DFT results

DFT (r2SCAN) predicts that Pt3In2 [R-3m] has an E_form of -0.6 eV/atom.
DFT (r2SCAN) predicts that Ta4CN3 [R3m] has a V/N of 11 A^3/atom.
DFT (r2SCAN) gives ZrTaB8 [Amm2] a total magnetic moment per atom of 0.0 μB/atom.
DFT (r2SCAN) predicts that SmMnB2 [Pnma] (remark: 4f moments left out) has a total magnetic moment per atom of 0.5 μB/atom.
r2SCAN+rVV10 gives TlHg2GaTe4 [I-42m] an E_form of -0.2 eV/atom.
DFT (r2SCAN) gives HfVAl [R-3m] (spin polarisation off) an E_form of -0.3 eV/atom.
r2SCAN+U predicts that NaMoO3 [P-1] has a total magnetic moment per atom of 0.0 μB/atom.
DFT (r2SCAN) gives Ti4Ru7Sn4 [P-43m] a total magnetic moment per atom of 0.0 μB/atom.